Computed values

| Compound | Space group | Method | Computed band gap [eV] |
|---|---|---|---|
| orthorhombic LiHg2TlTe4 | No. 42 | PBE0-1/3 | 1.9 |
| monoclinic C13H10N4O5 | No. 5 | rVV10 | 1.7 |